gas-phase formation of Mo(CH₃O)F₄ and HF from MoF₅ and CH₃OH by protonolysis; r²SCAN-D4//ωB97X-D3(BJ) (remark: the same calculation in ωB97M-V missed its lab check on activation energies; the saddle lies below the separated products); enthalpy barrier at 298 K with respect to the free reactants on the doublet potential energy surface: -36.4 kJ mol⁻¹
pristine α-Al₂O₃(11̄02), Hf atom (bonded to 4 Cl, and to 2 O of the surface) of intact adsorbed HfCl4, adsorbed at an areal density of 0.82/nm²; r²SCAN ΔSCF on r²SCAN+rVV10 geometries (remark: its lab check passed, but had no case like this; its calibration, in a metal, may not carry over; less sure for a transition metal in a compound); Hf 4f7/2 binding energy (referenced to the vacuum level of the adsorbate-free surface, calibrated to one measured line): 22.39 eV
β-Si₃N₄(0001) with NH₂ and NH coverages of 6.0 and 6.0 nm⁻², etch step (*N)2(*NH)SiBr + HF(g) → (*N)2(*NH)SiF + HBr(g) (HF replacing Br), lateral cell size: 1.50 nm²; transition-state theory on HSE06-D3(BJ)//r²SCAN+rVV10 with a CCSD(T) cluster correction (remark: r2SCAN+rVV10 missed its lab check on barriers); log₁₀[k(25 °C)/s⁻¹] for reaction from the adsorbed complex: -18.6; log₁₀[k(250 °C)/s⁻¹] for reaction from the adsorbed complex: -4.8; log₁₀[k(600 °C)/s⁻¹] for reaction from the adsorbed complex: 2.6
AlEt3 adsorbed on bare AlN(10-10), molecularly adsorbed at 1.08 per nm²; RPBE-D3//r²SCAN+rVV10 (remark: not checked against measurements; partly dissociated, with a bond stretched by over 18%; counts from the monomer, though the vapour can be largely dimers; at best metastable, as a reacted form is lower in r2SCAN+rVV10); ΔE_ads (negative means binding): -3.19 eV
non-crystalline In–Ga–Zn oxide with [In]:[Ga]:[Zn] = 2:3:1, O atom (bonded to 1 In and 3 Ga; 2.97 Å from the defect) at an O vacancy holding one H (charge +1; as H on metal; the missing O was bonded to 1 In, 1 Ga and 2 Zn; nearest metals Zn at 1.9 Å, Zn at 2.0 Å, Ga at 2.1 Å, In at 2.4 Å and In at 3.3 Å); HSE06 on r²SCAN geometries (remark: such values missed their lab check; a learned potential made the glass); nuclear quadrupole coupling constant C_Q of ¹⁷O: 3.12 MHz
acid-hydrolytic breaking of the Si-H bond of Si(SiH₃)₂F-H by H₃O⁺ in water, a cluster representing silicon, associative pathway, 3 additional explicit waters, etchant concentration 1 mol/L; ωB97M-V/C-PCM//B3LYP-D4 (remark: this method missed its lab check; probably too high, as the hydronium must stay beside the bond); Δ‡G at 25 °C (greatest increase from the reactants or any preceding local minimum): 117.4 kJ mol⁻¹; log10 k (Eyring, per bond, k in s⁻¹, 25 °C, 1 M etchant): -7.8
α-cristobalite SiO2(101) with 4.9 single silanols per nm², reaction O-InMe2* + glycol → O-InMe(OCH2CH2OH)* + CH4 (co-reactant's ligand exchange; following O-H* + InMe3 → O-InMe2* + CH4; the grafted In is bonded to one O and one OH of the surface), 1.63 nm² cell; transition-state theory on HSE06-D3(BJ)//r²SCAN+rVV10 (remark: r2SCAN+rVV10 missed its lab check on barriers); log10(kf/s⁻¹) at 100 °C starting from the adsorbed pre-reaction complex: -3.1; log10(kf/s⁻¹) at 200 °C starting from the adsorbed pre-reaction complex: 0.1; log10(kf/s⁻¹) at 300 °C starting from the adsorbed pre-reaction complex: 2.2; log10(kf/s⁻¹) at 400 °C starting from the adsorbed pre-reaction complex: 3.6
TiN (Fm-3m), A step (close-packed, with a square microfacet) on the Ti-ended (111) surface, unreconstructed, one layer high, from the vicinal (113) surface with terraces 4.3 Å wide, second lowest-energy edge termination in PBEsol at midway chemical potentials, whose least coordinated atom is Ti with 3 neighbours, with 0.33 more N atoms per period than the crystal and its terraces would have, for the Ti atom with 3 neighbours within 2.53 Å; DFT-PBEsol; z − z_bulk (z along the outward normal of the vicinal surface): -0.19 Å; average change from bulk in the lengths of bonds to neighboring atoms: -6.1 %; centre of gravity of the occupied d states referenced to the Fermi energy: -2.73 eV